crystal  symmetry  case  lab value  method  result
silver aluminum gallium telluride (Ag2AlGaTe4)  I-4  -  -  PET-OMAD-S (machine-learned potential)  bulk modulus 47 GPa
cassiterite (SnO2)  -  (001)-plane biaxial strain: -2.4%, cell clamped out of plane  -  r²SCAN  reciprocal of the direction-averaged inverse hole effective mass 1.344 mₑ; total energy per atom referenced to zero strain 21.55 meV per atom; average of the two in-plane principal stresses (tension taken as positive) -12.18 GPa
rock-salt YN  Fm-3m  -  density = 5.887 g/cm³ (X-ray), a = 4.877 Å (NaCl type, 296 K)  PBEsol  density 5.973 g/cm³; mean nearest-neighbour distance 2.427 angstrom; unit-cell edge length a 4.855 angstrom; average nearest-neighbor distance at the 6-coordinate Y site 2.427 angstrom
sodium lithium chloride (NaLi3Cl4)  Pm-3m  -  -  PET-OMat-S (machine-learned potential)  V/N 19 A^3/atom